Computed values

interstitial O near the interface of HfO2/SiO2 on Si(110), 1.6 Å into the amorphous HfO2 from interface 3, the second interface of SiO2 with HfO2, bonded to 2 Hf + 1 O at charge 0, bonded to 3 Hf at charge -2, Fermi level at the VBM of Si, against O2 molecules by r2SCAN (remark: one site in one model; its depth differs with its charge; not checked against measurements) -> E_f (q = -1) 0.60 eV
cyclo[C(CH2CH3)CH2CH2CH2CH2] adsorbed on Al/Ru-terminated RuAl(110) by optB88-vdW//rev-vdW-DF2 (remark: the same calculation in rev-vdW-DF2 missed its lab check; some starts fell apart, so it may be short-lived) -> formation energy relative to CH4(g) and H2(g) 4.57 eV
SiCl3/Rh(100) adsorption system by rev-vdW-DF2 (remark: this method missed its lab check; some starts fell apart, so it may be short-lived) -> formation energy w.r.t. HCl(g) + SiH4(g) + H2(g) -4.42 eV
interstitial H atom in the vicinity of the a-La2O3/a-SiO2 interface, depth 4.0 Å in a-La2O3 from interface 1, q = +1: 1 La and 1 O neighbours, q = -1: 3 La neighbours, E_F = E_VBM(a-La2O3), referenced to gas-phase H2 by HSE06 (remark: one site in one model; not checked against measurements) -> E_f (q = +1) -3.35 eV
an O vacancy holding one H in amorphous In-Hf oxide (In:Hf = 5:1), mean over sites, Fermi level at the conduction band minimum, against ½O2 and ½H2 by HISS (remark: a learned potential made the glass; not checked against measurements; some of its traps are shallow in r2SCAN, and may ionise in a larger cell) -> E_f (q = -1) 4.43 eV
interstitial O near the SiO2 interfaces with the +c and −c polar faces of 4H-SiC (interface model 3), 0.3 Å into the 4H-SiC from interface 1, the Si face, (0001), of 4H-SiC against SiO2, bonded to 2 Si at charge 0, bonded to 2 Si at charge -2, Fermi level at the VBM of 4H-SiC, against O2 molecules by HSE06 (remark: one site in one model; the defect moves or rebonds away from this site; not checked against measurements) -> E_f (q = 0) 1.00 eV
CH2CH2OH on the Ru(0001) surface at a hexafluoroacetylacetonate precoverage of 1.3 nm⁻², 1.59 nm² cell, hfac: hexafluoroacetylacetonate by rev-vdW-DF2 (remark: this method missed its lab check on clean surfaces) -> formation energy w.r.t. CH4(g) + H2O(g) + H2(g) 0.80 eV
interstitial O in amorphous InGaZnO4 of low density (5.53 g/cm³), at a site where it rests at charge 0 as a peroxide ion, with O bonded to Ga at 1.86 Å, and O bonded to Zn at 2.12 Å, Zn at 2.14 Å, In at 2.22 Å, Fermi level at the conduction band minimum, against ½O2 by DD-PBE0 (remark: a learned potential made the glass; not checked against measurements, and a related check on crystals missed; one site in one model; a lower form exists) -> E_f (q = -2) -1.95 eV
Ir(PF3)4 adsorbed on Ir(111) precovered with 3.7 N per nm², 1.61 nm² cell by optB88-vdW//rev-vdW-DF2 (remark: the same calculation in rev-vdW-DF2 missed its lab check on clean surfaces; an adsorbed state may be short-lived) -> E_form using solid Ir and HF, PH3 and H2 gases as references -9.17 eV
Mo(PF3)5 adsorbed on the Mo/N-terminated (001) surface of β-Mo2N by rev-vdW-DF2 (remark: this method missed its lab check; some starts fell apart, so it may be short-lived) -> E_form using solid Mo and HF, PH3 and H2 gases as references -11.56 eV
O vacancy near the SiO2/polar-Al0.25Ga0.75N interfaces, 4.4 Å into the amorphous SiO2 from interface 1, the metal face, (0001), of Al0.25Ga0.75N against SiO2, at a site bonded to 2 Si, Fermi level at the VBM of Al0.25Ga0.75N, against O2 molecules by HSE06 (remark: one site in one model; includes a wider rearrangement of the stack; not converged with the cell's size; not checked against measurements) -> E_f (q = +2) -0.26 eV, E_f (q = +1) 2.21 eV
CH2OH adsorbed on the Mo(321) surface precovered with 3.0 × 10^14 (CH3)3CN/cm², 1.67 nm² surface supercell by r2SCAN+rVV10//rev-vdW-DF2 (remark: the same calculation in rev-vdW-DF2 missed its lab check on clean surfaces; the layer has a lower arrangement that the search missed; the search may have missed a lower arrangement of the layer) -> formation energy w.r.t. CH4(g) + H2O(g) + H2(g) 0.30 eV
interstitial In atom in the vicinity of the a-Al2O3/a-InGaZn4O7 interface, 1.6 Å into the amorphous InGaZn4O7 from interface 2, bonded to 5 O at charge +3, bonded to 4 O + 1 Zn at charge +1, Fermi level at the VBM of amorphous InGaZn4O7, against tetragonal In by HSE06 (remark: one site in one model; includes a wider rearrangement of the stack; the defect moves or rebonds away from this site; not converged with the cell's size; its depth differs with its charge; a hybrid's energy for a metal is a doubtful reference; not checked against measurements) -> E_f (q = +3) -6.36 eV
CHC* on CsCl-structured RuSi(110), Ru/Si-terminated, precovered with 14.4 Si nm⁻², 0.97 nm² surface supercell by optB88-vdW//rev-vdW-DF2 (remark: the same calculation in rev-vdW-DF2 missed its lab check on clean surfaces; an adsorbed state may be short-lived) -> formation energy relative to CH4(g) and H2(g) 3.00 eV, shift in adsorption energy vs. the clean surface (positive if weaker) -0.30 eV
SiH2CH3 on Co/Si-terminated CoSi(100) with preadsorbed Cp (1.9 nm⁻²), 1.56 nm² surface supercell by rev-vdW-DF2 (remark: this method missed its lab check on clean surfaces) -> formation energy w.r.t. CH4(g) + SiH4(g) + H2(g) -1.07 eV
substitutional In on an Si site near the amorphous SiO2/amorphous InGaZnO4 interface, 1.4 Å into the amorphous SiO2 from interface 1, at a site bonded to 4 O, Fermi level at the VBM of amorphous InGaZnO4, against tetragonal In and Si by r2SCAN (remark: one site in one model; not checked against measurements) -> E_f (q = 0) 7.12 eV, E_f (q = -1) 7.12 eV